Calculated properties

Task: estimate the r²SCAN result for Ba on Al's site in InAl3As4 (space group P-43m) (an ordered alloy).
Answer: nearest-neighbour distance dNN of Ba (neighbour: As), charge 0 2.96 Å, Δr(Ba) from the lattice site, q = 0 0.80 Å, nearest-neighbour distance dNN of Ba (neighbour: As), charge -1 3.01 Å and Δr(Ba) from the lattice site, q = -1 0.64 Å